{"formula": "bilayer of α-In2Se3-type Ga2S3 (fourfold side down) in AbBcA AcCbA stacking", "case": "sites lettered from the bottom, anions in capitals", "xc": "optB86b-vdW", "remark": "not checked against measurements", "electrostatic potential step (vacuum above minus below) [mV]": -2812.1}
{"formula": "F in place of one Si atom 3.0 Å below the Si-terminated NiSi2(111) surface", "case": "F relaxes off the site", "xc": "r²SCAN+rVV10 on rescaled rev-vdW-DF2 geometries", "remark": "the same calculation in rev-vdW-DF2 missed its lab check on pure metals", "substitution energy (F taken from gaseous HF minus ½ H2, Si returned to solid Si) [eV]": 1.46, "segregation energy (from the like site 4.6 Å deep, negative if this site is favored) [eV]": -0.41}
{"formula": "gaseous ZrCl3(NHMe2)", "case": "name: trichloro(dimethylamine)zirconium", "xc": "ωB97M-V//ωB97X-D3(BJ)", "remark": "not checked against measurements", "adiabatic ionization energy [eV]": 5.99}
{"formula": "gas-phase dissociative ionization e⁻ + Li(Me-amd) → Li⁺ + Me-amd + 2 e⁻", "case": "Me-amd: N,N'-dimethylacetamidinato", "xc": "ωB97M-V//ωB97X-D3(BJ)", "remark": "not checked against measurements", "thermochemical threshold energy at 0 K [eV]": 9.15}
{"formula": "the gas-phase dissociative ionization e⁻ + BuPO3H2 → CH3CHCH2CH2P(O)(OH)2⁺ (rearranged) + H + 2 e⁻", "case": "parent molecule: butylphosphonic acid", "xc": "CCSD(T)//ωB97X-D3(BJ)", "remark": "not checked against measurements", "thermochemical threshold energy at 0 K [eV]": 9.82}
{"formula": "alpha-GaN", "case": "N_{Ga}, charge +1, spin 1/2, about C3v symmetry, nucleus: Ga with 4 N at 1.95 to 1.97 Å, 5.57 Å from the atom with the most spin", "xc": "DD-PBE0 on HSE06 geometries", "quadrupole coupling eQVzz/h of ⁶⁹Ga [MHz]": 6.15, "net spin on the atom (in its Voronoi cell) [electrons]": 0.000}
{"formula": "TaC", "sg": "Fm-3m, no. 225", "case": "Ge_{C}", "xc": "DFT-r2SCAN", "remark": "not checked against measurements", "solution energy (against bulk Ge and diamond) [eV]": 4.60}
{"formula": "the gas-phase dissociation ZrS → Zr + S", "xc": "B2GP-PLYP-D3(BJ)//ωB97X-D3(BJ)", "remark": "not checked against measurements; a ground state's spin is unsure; an atom's spin-orbit lowering may be too small", "bond dissociation energy at 0 K [eV]": 5.65}
{"formula": "hydroxylated m-ZrO2(-111) at a bridging OH coverage of 4.5 nm⁻²", "case": "C atom (in C2F3O2; bonded to 3 F and C) of reacted CF3COOH (split into C2F3O2 (on Zr) and H (on O)), coverage 0.75 per nm²", "xc": "r²SCAN on r²SCAN+rVV10 geometries", "remark": "other products may be lower", "Bader charge of C (ground state) [e]": 1.82}
{"formula": "Si (001) (2×1 phase, H-capped elsewhere)", "case": "band of the Ge-H stretch of GeH bonded to three Si (one mode per cell) at the reacting site before the step I* + H* → HI(g) (at facing atoms of two dimer rows (Si-I and Ge-H)), 2.4 nm² cell", "xc": "DFT-PBEsol", "mean length of the stretching bonds [Å]": 1.544}
{"formula": "cubic BAs", "case": "Si_{B}", "xc": "HSE06 + a hydrogenic model with r²SCAN's band mass", "remark": "this method missed its lab check", "transition level above valence band (+1/0) [eV]": 1.78, "transition level below conduction band (+1/0) [eV]": 0.05}
{"formula": "Hf(OiPr)4 adsorbed on amorphous Al2O3 with 7.2 OH per nm²", "case": "coverage 0.45 per nm², intact", "xc": "r²SCAN+rVV10", "remark": "one small patch, and a learned potential made the glass; the surface is metastable, as it has a lower form", "net Bader charge on the adsorbate [e]": -0.08, "vacuum level shift on adsorption [eV]": -0.22}
{"formula": "amorphous form of InGaZnO4", "case": "Ga atom (bonded to 6 O; 3.82 Å from the defect) at interstitial H (charge -1; as a hydroxyl; nearest metals Ga at 2.3 Å, Ga at 2.4 Å, Ga at 2.7 Å, Zn at 2.7 Å and Zn at 2.7 Å)", "xc": "DFT-r2SCAN", "remark": "not checked against measurements; a learned potential made the glass; the structure isn't a minimum in HSE06; it may ionize in a larger cell; metals trap two of the electrons, and in HSE06 such forms are almost never as stable as charge +1; includes a lasting rearrangement of the glass; without the cell's charged background, about 0.2 eV higher per unit of positive charge; with the core hole its sign may differ", "initial-state Ga 1s binding-energy shift (relative to its element's mean in the defect-free film) [eV]": 0.06, "initial-state Ga 1s binding-energy shift (relative to the same atom without the defect) [eV]": -0.09}
{"formula": "clean TiN (100) facet", "case": "tricarbonyl(2,3-dimethylbutadiene)ruthenium adsorbed on a full inhibitor layer of butanethiol (bound by BuSH → C4H9S* + ½ H2; 5.6 per nm²), 1.78 nm² cell, gas at 10 Pa", "xc": "transition-state theory on rev-vdW-DF2//r²SCAN+rVV10", "remark": "not checked against measurements; its electronic state is in doubt; the reference layer relaxed to a lower form; with estimated vibrations", "log10 of the equilibrium fractional coverage by the intact molecule, ignoring reactions (250 °C)": -11.6}
{"formula": "isolated neutral In–Ta diatomic system", "case": "lowest electronic state found, spin-unrestricted", "xc": "scalar-relativistic LDA", "remark": "unlike r2SCAN's", "net number of unpaired spins (0.4 Å apart)": 0.00, "net number of unpaired spins (1 Å apart)": 2, "net number of unpaired spins (1.6 Å apart)": 2, "net number of unpaired spins (1.8 Å apart)": 0.00, "net number of unpaired spins (2 Å apart)": 0.00, "net number of unpaired spins (2.2 Å apart)": 0.00}
{"formula": "amorphous SiO2 with 4.1 OH/nm²", "case": "trimethylamine adsorbed, 1.45 nm² cell", "xc": "optB88-vdW//r²SCAN+rVV10", "remark": "not checked against measurements; one patch of a glass that a learned potential made; the slab has a lower form", "molecular adsorption energy (negative if bound) [eV]": -1.14}
{"formula": "adsorbed AlCl3 on bare Ni(111)", "case": "coverage 1.20 per nm², intact", "xc": "rev-vdW-DF2", "remark": "the same calculation in r2SCAN+rVV10 missed its lab check; at best metastable, as a reacted form is lower in r2SCAN+rVV10", "adsorption energy (against half a free Al2Cl6 molecule) [eV]": -1.20}
{"formula": "Pbcn HfO2 (101) slab in vacuum (5 cation layers)", "case": "indexed on a 4.9 × 5.7 × 5.2 Å cell, bare", "xc": "r²SCAN+rVV10", "remark": "not checked against measurements", "effective coordination number in cation layer 1 (counted from the surface, mean of both faces)": 4.6, "effective coordination number in cation layer 2 (counted from the surface, mean of both faces)": 5.5, "effective coordination number in cation layer 3 (counted from the surface, mean of both faces)": 5.8}
{"formula": "gaseous AuCl2", "case": "name: gold dichloride", "xc": "ωB97M-V without VV10//ωB97X-D3(BJ)", "dipole moment [D]": 0.00}
{"formula": "*CH2CO → *CH2C + *O over Rh(111)", "xc": "harmonic transition-state theory on optB88-vdW//rev-vdW-DF2", "remark": "the same calculation in rev-vdW-DF2 missed its lab check on barriers", "log10 of the forward rate constant in s⁻¹ (200 °C)": -1.0, "log10 of the forward rate constant in s⁻¹ (300 °C)": 1.4, "log10 of the forward rate constant in s⁻¹ (400 °C)": 3.1, "log10 of the backward rate constant in s⁻¹ (300 °C, per site at unit coverages)": -0.8, "log10 of the reaction probability per collision from the gas (300 °C)": -1.9}
{"formula": "an interstitial O2 molecule in amorphous In-Ga-Zn oxide (In:Ga:Zn = 1:1:2)", "case": "at a site beside a void where it rests at charge 0 as a triplet O2 molecule, with O bonded to no metal, and O bonded to no metal", "xc": "HISS", "remark": "a learned potential made the glass; not checked against measurements, and a related check on crystals missed; one site in one model", "effective correlation energy U [eV]": 0.95}
{"formula": "single Y atom on freestanding 1T-HfSe2 monolayer with one Se vacancy in the top Se layer", "case": "where it lands from above, in a periodic sheet of 47 atoms", "xc": "r²SCAN+rVV10", "remark": "the spin state depends on the k-mesh", "highest filled level relative to the vacuum (on the atom's side) [eV]": -4.33, "lowest empty level relative to the vacuum (on the atom's side) [eV]": -4.21}
{"formula": "gas-phase reaction MoO2Br2 + Si(OH)(CH3)(OSiH3)2 → MoO(OSi(CH3)(OSiH3)2)(OH)Br2", "case": "second reactant: a molecular model of a silanol beside a methyl; surface modeled: a low-k organosilicate", "xc": "ωB97M-V//ωB97X-D3(BJ)", "remark": "not checked against measurements", "activation enthalpy at 298 K (from separated reactants, singlet path) [kJ/mol]": 61.5}
{"formula": "AlMe2Cl adsorbed on W(110), with half a layer of O in threefold hollows (2×1)", "case": "coverage 0.88 per nm², intact", "xc": "r²SCAN+rVV10", "remark": "at best metastable, as a reacted form is lower in r2SCAN+rVV10", "shortest bond from adsorbate Cl to surface W [Å]": 2.64, "shortest bond from adsorbate Al to surface O [Å]": 1.84, "largest change in Al-Cl bond length on adsorption [Å]": 0.323}